Calculated properties

formula & system & theory & remark & result \\
\hline
substitutional N at the O site in a-InGaZnO with In:Ga:Zn = 1:2:1 & at an O site originally bonded to Ga at 1.82 Å, Ga at 1.87 Å, In at 2.08 Å & HISS & a learned potential made the glass; not checked against measurements, and a related check on crystals missed; a single hole may be bound too weakly; one site in one model & effective correlation energy U 1.57 eV \\
O2 interstitial in melt-quenched amorphous InGaZnO4 (quench rate: 3 K/ps) & at a site beside a void where it rests at charge 0 as a triplet O2 molecule, with O bonded to no metal, and O bonded to no metal & HSE06 & a learned potential made the glass; not checked against measurements, and a related check on crystals missed; one site in one model & effective correlation energy U 0.31 eV \\
H interstitial near the SiO2–Si(111) interface & 2.5 Å into the Si from interface 2, bonded to 2 Si at charge +1, bonded to 1 Si at charge -1 & HSE06 & one site in one model; this method missed its lab check & effective correlation energy U (charge 0) -0.32 eV \\
an O vacancy near the interface of SiO2 on 4H-SiC(1-100) & 4.6 Å into the amorphous SiO2 from interface 2, at a site bonded to 2 Si & TASK & one site in one model; not converged with the cell's size; the same calculation in HSE06 missed its lab check & effective correlation energy U (charge +1) 1.00 eV \\